* ZnPdF6 (01-12) on a RhF3 (01-12) substrate: r2SCAN+rVV10 with HSE06 band edges valence band lineup (ZnPdF6 measured from RhF3) -1.65 eV, conduction band lineup (ZnPdF6 measured from RhF3) -0.956 eV